HfTaS2Te2 (P3m1), neutral S vacancy (V(S)) (next to 3 Ta), 24 atoms per supercell / rMS-RPBEl / average DOS within approximately ±0.4 eV of the Fermi level: 0.360 states/eV per atom
Hf3GaC2 (P63/mmc), neutral interstitial N (N(i)), 36 atoms per supercell / HSEsol / average DOS within approximately ±0.4 eV of the Fermi level: 0.209 states/eV per atom